Computed values

With r²SCAN, we obtain for 53.2ZnO–40.4SnO₂–6.4Ga₂O₃ glass (mol%) (remark: a learned potential made the glass) an ε(0) of 13.9.
Calculations on 80.9HfO₂–6.4Al₂O₃–12.8ZrO₂ glass (mol%) with r²SCAN (remark: a learned potential made the glass) yield an ε(0) of 19.1.